{"compound": "Li3Cd", "space_group": "Pm-3m", "method": "PBE", "remark": "doubtful: the cell and its end members may not have kept one structure", "enthalpy of mixing ΔH_mix with respect to pure Fm-3m lithium and Fm-3m cadmium [meV per atom]": -170.4}